Sb₂Sc₃Te (No. 194), +1% axial strain in the [11̄00] direction; PBEsol; N(E) within ~0.4 eV of EF 0.405 states/eV per atom; E_strained − E_unstrained 0.556 meV atom⁻¹; uniaxial stress (tension positive) 0.780 GPa
BiLa₂Te (No. 67); BEEF-vdW; N(E) within ~0.4 eV of EF 0.715 states/eV per atom